DFT (r2SCAN) run on monoclinic RhNi₆Zr₂ (130) surface in C2/m, no. 12 finished: surface energy = 2.19 J/m²
DFT (r2SCAN) run on monoclinic MoPt₁₅S₁₆ in C2/m, no. 12 finished: formation energy = -0.45 eV per atom